crystal & space group & case & method & net magnetization [μ_B/atom] \\
\hline
NbFeGe & Pnma & (010) surface, 7.6 Å film & r2SCAN & 0.7 \\